Crystal; Symmetry; System; Theory; Remark; Result
H/Si0.5Ge0.5(100)-(2×1) at a coverage of one H on each dimer atom; -; etch step (*Ge)(*GeH)(*Si)Si(OH) + H2O(g) → (*Ge)(*Si)Si(OH)2 + *GeH2 (H2O breaking the Si-Ge dimer bond), Si site with initial bond lengths Si–O 1.66 Å, Si–Si 2.36 Å, Si–Ge 2.40 and 2.46 Å, cleavage of the 2.46 Å bond, 1.22 nm² surface cell; HSE06-D3(BJ)//r²SCAN+rVV10; "not checked against measurements; one random arrangement of the alloy"; adsorption energy ΔE_ads of the unreacted species (more negative = more strongly bound) -0.50 eV
titanium disilicide; #63; I bound to the Si vacancy, symmetry-distinct Si site of lowest energy, 4 I–Ti and 8 I–Si contacts, vacancy creation included, I via conversion of HI to H2, elemental Si reservoir; RPBE on rescaled r²SCAN geometries; not checked against measurements; "heat of solution without zero-point correction 4.36 eV; solution energy including r2SCAN zero-point energy 4.38 eV"
indium zinc oxide (amorphous, 2 In per 1 Zn); -; "Zn atom (with a share of the trapped electrons; neighbours O at 2.01, 2.04 and 2.09 Å; nearest metal In at 2.84 Å; 1.75 Å from the defect) at an O vacancy holding one H (charge -1; as H on metal; the missing O was bonded to 2 In and 2 Zn; nearest metals Zn at 1.8 Å, In at 1.8 Å, Zn at 2.3 Å, In at 2.3 Å and Zn at 3.3 Å)"; LAK ΔSCF on r²SCAN geometries; "not checked against measurements; a learned potential made the glass; the structure isn't a minimum in HSE06; it may ionize in a larger cell; metals trap two of the electrons, and in HSE06 such forms are almost never as stable as charge +1; without the cell's charged background, about 0.2 eV higher per unit of positive charge"; Zn 2p binding energy relative to the average for zinc in the defect-free film -0.20 eV
reaction Rh(hfac)(CO)2* → Rh(CO)2* + hfac* on Rh(211) precovered with 1.1 hfac per nm²; -; 1.78 nm² cell, hfac: hexafluoroacetylacetonate; optB88-vdW//rev-vdW-DF2; "the same calculation in rev-vdW-DF2 missed its lab check on clean surfaces' barriers; DFT didn't follow the whole path; it binds differently on the clean surface; the clean surface's value is doubtful"; coverage-induced shift of the transition-state energy from its clean-surface value, both relative to the gas phase 1.42 eV
beta-Ga2O3 (010) (clean surface); -; I atom (bonded to Ga of the surface) of reacted SiH2I2 (split into SiH2 (on O) and 2 × I (on Ga)), coverage = 0.73/nm2; r²SCAN ΔSCF on r²SCAN+rVV10 geometries; "its lab check passed, but had no case like this; the surface is metastable, as it has a lower form; other products may be lower"; binding energy E_b of the iodine 3d5/2 level with respect to the vacuum level of the surface without adsorbates (calibrated to one measured line) 625.07 eV
Ru(0001)-(2×2) with 0.25 ML of O in hcp sites; -; "surface Ru atom (bonded to 9 Ru, and to N of the adsorbate; 1.1 Å below the adsorbate-free surface's top heavy atom) beside reacted SiH2(NHtBu)2 (split into C8H20N2Si (on O and Ru) and 2 × H (on Ru)), coverage = 0.57/nm2"; r²SCAN ΔSCF on r²SCAN+rVV10 geometries; "its lab check passed, but had no case like this; other products may be lower"; "Ru 3d5/2 core-level binding energy relative to E_F (calibrated against one experimental peak) 279.90 eV; Ru 3d5/2 binding energy shift relative to the substrate peak -0.09 eV; initial-state contribution to the Ru 3d5/2 core-level shift relative to the substrate peak -0.08 eV; final-state contribution to the Ru 3d5/2 core-level shift relative to the substrate peak -0.01 eV"
non-crystalline WO3; -; reaction W-O + NH3 → W-NH2 + H-O of one molecule with one W-O bond, one representative site, d(W–O) = 1.93 Å, ∠W–O–W = 109°, attacked W bound to 6 O, leaving O to 2 W; PBE0-D3(BJ) on r²SCAN+rVV10 geometries; "not checked against measurements; a learned potential made the glass; its cells are open ones, with large voids; the search is unsure in glasses with a metal"; pre-reaction complex (PRC) formation energy from the free gas molecule and the empty glass host -0.76 eV
aluminum nitride; -; Li(Al)-C(N) complex, charge 0, spin 1/2, about Cs symmetry, nucleus: C with 1 N at 1.55 Å and 4 Al at 1.90 to 2.27 Å, part of the defect and with the most spin; DFT-HSE06; this charge is never the stable one; "isotropic ¹³C hyperfine coupling constant 48.9 MHz; anisotropic ¹³C HFC A_aniso (A∥ = A_iso + 2A_aniso) 55.2 MHz; spin density integrated over the atom's Voronoi cell 0.589 electrons; atomic s spin population ρ_s (PAW sphere) 0.018 electrons; site-projected net spin of p character (PAW sphere) 0.299 electrons"
β-silicon nitride; -; Si(N)-C(N) complex, charge -1, spin 1/2, on the N site with 3 Si at a mean 1.73 Å and the N site with 3 Si at a mean 1.73 Å, about C1 symmetry, nucleus: Si with 4 N at 1.69 to 1.73 Å, 2.99 Å from the atom with the most spin; DFT-HSE06; "this charge is never the stable one; the isotropic part lacks core polarization"; "²⁹Si HFC A_xx (principal value of smallest magnitude) -46.2 MHz; ²⁹Si hyperfine parameter A_2 (principal values ordered by magnitude) -46.3 MHz; largest-magnitude principal component of A(²⁹Si) -51.4 MHz"
bare θ-TaN(0001), ending in Ta; -; "C atom (in C5HF6O2; bonded to 3 F and C; one of 2 alike) of reacted hexafluoroacetylacetone (enol) (split into C5HF6O2 (on Ta) and H (on Ta)), coverage = 1.12/nm2"; r²SCAN ΔSCF on r²SCAN+rVV10 geometries; "not checked against measurements; the surface is metastable, as it has a lower form; other products may be lower"; "core-level C 1s binding-energy shift (relative to C bonded to 3 F and C in gaseous Hhfac, a mean over 2 such atoms, after adding the adsorbate-free surface's work function) -2.33 eV; initial-state part of the C 1s shift (relative to C bonded to 3 F and C in gaseous Hhfac, a mean over 2 such atoms, after adding the adsorbate-free surface's work function) -0.13 eV; final-state (screening) part of the C 1s shift (relative to C bonded to 3 F and C in gaseous Hhfac, a mean over 2 such atoms, after adding the adsorbate-free surface's work function) -2.20 eV"
α-cristobalite SiO2 (101) with silanol number α_OH = 4.9 nm⁻² (single silanols); -; "C atom (in C6H18ClInSbSi2; bonded to 3 H and Si; one of 6 alike) of the adsorbed product of the step O-InCl2* + Sb(SiMe3)3 → O-InCl(Sb(SiMe3)2)* + SiMe3Cl (earlier: InCl3 monomer binds at O-H and loses Cl as HCl), coverage = 0.61/nm2"; r²SCAN on r²SCAN+rVV10 geometries; the product may have lower forms; "ground-state q_Bader(C) -0.76 e; spread of the C 1s initial-state shifts across like atoms (highest minus lowest) 0.44 eV"
silicon; -; Zn(Si)-Sn(Si) complex, total magnetic moment 0 μB for q = 0 and 1 μB for q = -1; HISS; such values missed their lab check; "E_em^vert (e⁻ capture, initial q = 0) 0.72 eV; vertical absorption energy for exciting an electron from the defect at charge -1 to the conduction band 0.99 eV; vertical emission energy for radiative capture of a hole by the defect in charge state -1 0.43 eV; E_opt (vertical), hole photoionization to the valence band from charge 0 0.70 eV"
theta-alumina; -; F(O)-F(O) complex, charge -1, spin 1/2, on the O site with 3 Al at a mean 1.83 Å and the O site with 3 Al at a mean 1.79 Å, about C1 symmetry, nucleus: F with 2 Al at 1.81 to 1.82 Å, part of the defect, 3.0 Å from the atom with the most spin; PBEsol on HSE06 geometries; in a test radical the isotropic part was over 25% off the all-electron value; "isotropic ¹⁹F hyperfine coupling constant 31.7 MHz; anisotropic ¹⁹F hyperfine constant b (A∥ = a + 2b) 5.91 MHz"
gaseous P(CF3)3; -; name: tris(trifluoromethyl)phosphine; G0W0@ωB97X-D3(BJ)//ωB97X-D3(BJ); -; "ionisation energy of occupied level 1, counted from the highest, degenerate levels grouped 11.8 eV; ionisation energy of occupied level 2, counted from the highest, degenerate levels grouped 13.6 eV; ionisation energy of occupied level 3, counted from the highest, degenerate levels grouped 16.0 eV; ionisation energy of occupied level 4, counted from the highest, degenerate levels grouped 16.3 eV; ionisation energy of occupied level 5, counted from the highest, degenerate levels grouped 16.7 eV; ionisation energy of occupied level 6, counted from the highest, degenerate levels grouped 17.5 eV"
(101) facet of ZnF2; -; reaction Zn* + 2 F* + 2 HCl(g) → Zn vacancy + ZnCl2(g) + 2 HF(g) at a top Zn atom (originally bonded to 5 F), cell area 1.32 nm²; HSE06-D3(BJ)//r²SCAN+rVV10; r2SCAN+rVV10 missed its lab check on which materials etch; ΔE_overall per atom removed 2.03 eV
aqueous conversion of [Pb(C3H4N2)2(H2O)4]²⁺ (distorted pentagonal pyramidal, singlet, ligand bound by 2 ring N, protonated at ring N ×2) to [Pb(C3H4N2)2(H2O)3]²⁺ (square pyramidal, singlet, ligand bound by 2 ring N, protonated at ring N ×2); -; "balanced by liquid water; ligand, in any protonation state: pyrazole"; r²SCAN-D4/SMD//B3LYP-D4 with no outer waters; not checked against measurements; standard-state Gibbs free energy change (25 °C) -9.8 kJ/mol
CuAu-I ordered In0.5Ga0.5As; -; Te(As)-C(As) complex, In and Ga in alternate (001) planes (the real alloy is mostly random), charge 0, Cs symmetry, local vibrational mode: the 2nd highest of 3, mainly a stretch of Ga-C; DFT-r2SCAN; -; "fraction of the mode's kinetic energy localized on the defect's C atom 0.94; fractional contribution to the mode kinetic energy from a Ga neighbour 2.05 Å away from the C of the defect 0.05; angle between the c axis and the displacement of the defect C atom 40 °"
initial intermediate of aqueous F⁻ cleavage of the Si-Ge bond in Si(OH)3-Ge(SiH3)3, a cluster model for SiGe; -; "3 further explicit waters, etchant at 1 mol/L, associative path; at this point: adduct"; ωB97M-V/SMD//B3LYP-D4; -; "WBI of the Si–Ge bond to the leaving group 0.80; IAO charge on the central Si atom 1.63 e; leaving Ge atom charge (IAO) -0.38 e; Si-F Wiberg bond order (new bond) 0.40"
vacant O site near the junction of Al2O3 with the (001) surface of Si; -; 2.8 Å into the amorphous Al2O3 from interface 1, the upper (001) face of Si against Al2O3, total charge 0, reaction: the O vacancy + H2 → 2 H on its cations; r²SCAN+rVV10; "one path at one site in one model; not checked against measurements"; "forward activation energy 0.71 eV; backward barrier 1.85 eV; ΔE = E_final − E_initial -1.14 eV"
O-deficient site (V_O) with 2 H added, close to the a-La2O3/a-SiO2 interface; -; 1.6 angstroms inside the SiO2 (amorphous) from interface 1; DFT-HSE06; "one site in one model; a nearby site is lower; a lower state of another sort isn't counted; not checked against measurements"; binding energy of 2 H relative to free atoms (positive = bound), in charge state +1 before and after 4.58 eV
CO adsorbed on Al/Ru-terminated RuAl(110); -; A = 1.01 nm²; RPBE//rev-vdW-DF2; not checked against measurements; "average adsorption energy per adsorbate at a coverage of 11.8 nm⁻² (negative if bound) -1.23 eV; average adsorption energy per adsorbate at a coverage of 12.8 nm⁻² (negative if bound) -1.05 eV"
gallium zinc oxide (amorphous, 5 Ga per 1 Zn); -; "Ga atom (bonded to 4 O; 2.80 Å from the defect) at an O vacancy (charge 0; the missing O was bonded to 3 Ga; nearest metals Ga at 1.4 Å, Ga at 1.6 Å, Ga at 2.0 Å, Ga at 2.8 Å and Zn at 3.1 Å)"; DFT-r2SCAN; "not checked against measurements; a learned potential made the glass; with the core hole its sign may differ"; "initial-state Ga 1s binding energy relative to the average for gallium in the defect-free film -0.43 eV; initial-state Ga 1s core-level shift (CLS) from the same atom's binding energy in the pristine structure -0.04 eV"
indium gallium oxide (amorphous, 1 In per 2 Ga); -; "O atom (bonded to 3 Ga; 3.01 Å from the defect) at interstitial H (charge +1; as a hydroxyl; nearest metals Ga at 2.5 Å, Ga at 2.7 Å, Ga at 2.7 Å, In at 2.7 Å and Ga at 3.3 Å)"; DFT-r2SCAN; "not checked against measurements; a learned potential made the glass; without the cell's charged background, about 0.2 eV higher per unit of positive charge; with the core hole its sign may differ"; "initial-state O 1s binding energy relative to the average for oxygen in the defect-free film 0.28 eV; initial-state O 1s core-level shift (CLS) from the same atom's binding energy in the pristine structure 0.10 eV"
ordered Hf0.5Zr0.5O2; #7; Y(Hf)-Sr(Hf) complex, polar orthorhombic phase, Hf and Zr in alternate (001) planes, charge 0, spin 1/2, about C1 symmetry, nucleus: Zr with 7 O at 2.06 to 2.23 Å, 2.13 Å from the atom with the most spin; PBEsol on HSE06 geometries; "a lower, rearranged state exists; the isotropic part is numerically unsure by about 3 MHz; the isotropic part lacks core polarization"; ⁹¹Zr Fermi contact term A_iso 9.81 MHz